[r²SCAN] Co4FeMn5 [P4/mmm]: ΔHf = -0.06 eV/atom
[r²SCAN] TiHf2N4 [R-3m]: ΔHf = -1.58 eV/atom